r2SCAN meta-GGA gives B2 In1 Mg1 O6 (No. 148) an unscreened free-electron (Drude) plasma energy of 1.66 eV, a lowest of the three principal unscreened plasma energies of 0.61 eV, an energy of the lowest-lying plasmon of 1.24 eV, a transparency bandwidth above the plasmon resonance of 0.00 eV, a fraction of incident sunlight absorbed by an opaque specimen of 86 % and a fraction of daylight transmitted by a 10-nm-thick film of 88 %.
r2SCAN meta-GGA predicts that Cu2 Sc1 Zr1 (No. 123) has a worst-axis ρ_0λ of 22.6 ×10⁻¹⁶ Ω m².
r2SCAN meta-GGA gives Ag3 Al4 In1 Sr2 (No. 115) a strontium 4d density of states at the Fermi energy per eV per strontium atom of 0.53, a silver 4d density of states at the Fermi energy per eV per silver atom of 0.067, an indium 5s density of states at the Fermi energy per eV per indium atom of 0.023, an indium 5p density of states at the Fermi energy per eV per indium atom of 0.28 and an aluminum 3p density of states at the Fermi energy per eV per aluminum atom of 0.54.
r2SCAN meta-GGA predicts that Al1 Ca3 Zn8 (No. 160) has a reflectivity (450 nm) of 80 %, a reflectivity (550 nm) of 80 %, a reflectivity (633 nm) of 77 % and a reflectivity (650 nm) of 76 %.
r2SCAN meta-GGA predicts that Np3 O12 Rb2 Rh1 (No. 2) has an E_form of -2.51 eV/atom.
HSE06 hybrid DFT predicts that In1 Li1 Se1 Te1 (No. 24) has a calculated smallest direct gap of 2.40 eV, a calculated band gap including spin-orbit coupling of 2.15 eV and a calculated direct gap E_g,dir with spin-orbit coupling included of 2.15 eV.
r2SCAN meta-GGA predicts that Zr2MnSi2 (P4/mbm) has a volume-normalised absorption cross-section of a small spherical particle in water over 400–700 nm of 14 μm²/μm³ and a volume-normalised absorption cross-section of a small spherical particle in water over 700–1350 nm of 4.9 μm²/μm³.
r²SCAN+U shifted to the HSE06 gap predicts that Ce4 O10 W1 (No. 87) has a calculated absorption onset energy minus bandgap of 0.19 eV, a direct absorption edge (α = 10 μm⁻¹) of 2.82 eV, an absorption coefficient at 589 nm from direct transitions of 7.2 per μm and a maximum theoretical PV efficiency for a 0.5-micrometer-thick absorber (direct absorption only) of 24.9 %.
r2SCAN meta-GGA gives Lu3C2H (Immm) a volume-normalised absorption cross-section of a small spherical particle in water over 400–700 nm of 12 μm²/μm³ and a volume-normalised absorption cross-section of a small spherical particle in water over 700–1350 nm of 4.8 μm²/μm³.
r2SCAN meta-GGA predicts that O3 Pb1 Rb1 Tl1 (No. 11) has a d_NN(Tl–O) of 2.23 Å, a d_NN(Pb–O) of 2.24 Å and a d_NN(Rb–O) of 2.87 Å.
r2SCAN meta-GGA gives La2Mg4NiRu (Amm2) a L* (CIELAB colour) of 80, a CIELAB a* (+ red, − green) of 0.00, a CIE b* of -1 and a C* (CIELAB color) of 1.
r2SCAN meta-GGA predicts that S3 Sb1 Sc4 (No. 194) has a mean Bader effective charge Q_B of Sc of 1.60 e, a mean Bader effective charge Q_B of Sb of -1.49 e and a mean Bader effective charge Q_B of S of -1.63 e.
r²SCAN+U+rVV10 gives NiMn2I6 (C2/m) a calculated band gap of 1.52 eV.
r2SCAN meta-GGA predicts that Fe1 Mn5 Rh6 (No. 71) has an E_form of -0.41 eV/atom.
r2SCAN meta-GGA predicts that Ag1 Pd2 Y8 (No. 12) has an average Bader volume of Y of 22.4 Å³, an average Bader volume of Pd of 39.6 Å³ and an average Bader volume of Ag of 42.1 Å³.
r²SCAN+rVV10 predicts that LaCoB (P4/nmm) has a J_s of 0.089 T and a spin polarization of the density of states at the Fermi level of -3 %.